First-principles data

With r2SCAN + spin-orbit coupling, we obtain for C40H24F4N2O8Rh2 (P-1) an E_g (r2SCAN+SOC) of 1.00 eV.
Calculations on Ba3TaN3Cl2 (P6_3cm) with r2SCAN + spin-orbit coupling yield an E_g (r2SCAN+SOC) of 2.24 eV.
Calculations on NaLiScF5 (C2/c) with r2SCAN + spin-orbit coupling yield an E_g (r2SCAN+SOC) of 7.46 eV.
Calculations on Ba2Zn2ClF7 (P2_1/m) with r2SCAN + spin-orbit coupling yield an E_g (r2SCAN+SOC) of 5.24 eV.